Calculated properties

Calculations on an O atom (bonded to 1 In and 2 Ga; 2.45 Å from the defect) at an O vacancy (charge +2; the missing O was bonded to 3 In; nearest metals In at 2.2 Å, In at 2.3 Å, In at 2.6 Å, Ga at 3.3 Å and Zn at 3.7 Å) in low-density amorphous InGaZnO₄ (4.75 g/cm³) with HSE06 on r2SCAN geometries (remark: such values missed their lab check; a learned potential made the glass; includes a lasting rearrangement of the glass) yield a quadrupole coupling C_Q of ¹⁷O of 3.20 MHz.